DFT results

At the r2SCAN level, RuRhPt6 in C2/m shows a saturation magnetisation μ_0M_s of 0.27 T and a spin polarisation at the Fermi level of 29 %. At the r2SCAN+rVV10 level, WMo3Te4Se4 in P3m1 shows an average electron effective mass of 0.71 m₀. According to r2SCAN, PbYCuSe2S in Cmcm has a formation energy relative to the convex hull of 12 meV/atom, a cohesive energy E_c of 4.37 eV/atom, a ρ_calc of 6.58 g cm⁻³ and a formation energy with SOC of -1.186 eV/atom. At the r2SCAN+rVV10 level, Y5PdSb2 in Pnma shows a mean net atomic charge of Y from Bader analysis of 1.39 e, a mean net atomic charge of Pd from Bader analysis of -2.77 e and a mean net atomic charge of Sb from Bader analysis of -2.09 e. According to r2SCAN, PtCu4Zn4 in I4/mmm has a mean net atomic charge of Pt from Bader analysis of -0.99 e, a mean net atomic charge of Cu from Bader analysis of -0.06 e and a mean net atomic charge of Zn from Bader analysis of 0.30 e. At the r2SCAN level, BaCrN3 in P21/m shows a theoretical band gap E_g of 0.00 eV. According to r2SCAN, TaNbFe in I4mm has a saturation magnetisation μ_0M_s of 0.20 T and a spin polarisation at the Fermi level of 3 %. At the r2SCAN+rVV10 level, Ba2CaAs2 in P21/c shows a theoretical E_g (direct) of 1.75 eV. According to r2SCAN, MgPdAs in P4/nmm has a reflection dip wavelength λ_dip of 580 nm and a dip reflectance of 17 %. According to r2SCAN, YRh4Ga2Al in R-3m has a shear modulus of 60.0 GPa, an elastic modulus (E) of 159 GPa, a lateral contraction ratio ν of 0.33, a ρ_calc of 9.21 g cm⁻³, a bulk modulus −V(∂P/∂V) of 147 GPa and a universal elastic anisotropy index of 0.60. At the r2SCAN+rVV10 level, K3TlIn2I6 in C2/m shows a number of electrons in occupied 3p states per K atom of 6.0, an occupied K 3p band center relative to the valence band maximum of -13.38 eV, a number of electrons in occupied 6s states per Tl atom of 2.0, an occupied Tl 6s band center relative to the valence band maximum of -4.25 eV, a number of electrons in occupied 6p states per Tl atom of 0.9 and a number of electrons in occupied 5s states per In atom of 2.0. According to r2SCAN, La3Cu2Zn7 in R-3m has an interband ε_2 at 0.5 eV of 121, an interband ε_2 at 0.75 eV of 81, an interband ε_2 at 1 eV of 49, an interband ε_2 at 1.25 eV of 37, an interband ε_2 at 1.5 eV of 27 and an interband ε_2 at 2 eV of 21.